Simulation summary

formula  symmetry  system  theory  computed largest spacing between adjacent energy levels near the Fermi level [eV]  computed energy gap between occupied and unoccupied states [eV]
CsAuH3  I4/mmm  -  DD-r2SCANH  4.532  4.532
BaGa2Se2Te2  Cccm  -  PBEsol  0.956  0.956
Ca2SbAt  R-3m, rhombohedral  S_{At} defect, 1/7 substitution  HSE06  1.513  0.000
Ag2InAsTe4  I-4, tetragonal  -  HSE06  1.138  1.138